Computed values

r2SCAN+D3(BJ) predicts that elemental selenium [C2/m, no. 12] has a shortest distance from Se to another atom of 2.614 Å.